Formula, Symmetry, System, Theory, Remark, Result
a bilayer of H-MoSTe (S-Mo-Te from the bottom) in AbA BaB stacking, -, "sites lettered from the bottom, anions in capitals", HSE06-D3(BJ) on r²SCAN+rVV10 geometries, "not checked against measurements; rough, as the gap is nearly or fully closed", electrostatic potential step (vacuum above minus below) 2996.9 mV
TiB2, P6/mmm, "decohesion between adjacent (0001) planes, AlB2 prototype, cleavage through the 1.61 Å interlayer gap, complementary Ti and B terminations", r2SCAN meta-GGA, r2SCAN probably overstates the clean faces' magnetism, "largest atomic magnetic moment (at a rigid opening of 1.9 Å) 0.43 μB; largest atomic magnetic moment (at a rigid opening of 2.6 Å) 0.62 μB; largest atomic magnetic moment (at a rigid opening of 3.6 Å) 0.62 μB; largest atomic magnetic moment (rigidly separated, far apart) 0.59 μB"
bare (110)-oriented RuO2 surface, -, "ordered monolayer of the alcohol C12H26O (R-OH → RO* + H*, R = dodecyl, H* on a surface anion), coverage 2.55 molecules nm⁻², 1 per surface cell", rev-vdW-DF2, "r2SCAN+rVV10's magnetism here may be an artefact; without spin, though the layer may be magnetic", number of gauche bonds in the tails 0 per cell; mean number of bonds to the surface 1 per molecule; bond length from the molecule's O to the surface's Ru 1.97 Å
AlN, -, "nickel substitutional on aluminum (NiAl), charge 0, spin 3/2, about C3v symmetry, nucleus: Ni with 4 N at 1.93 to 1.95 Å, part of the defect and with the most spin", r²SCAN on HSE06 geometries, "transition-metal guests' couplings missed their lab check; much of the isotropic part may be the PAW potential's error; the orbital term is left out, and may be large", isotropic ⁶¹Ni hyperfine coupling a 49.7 MHz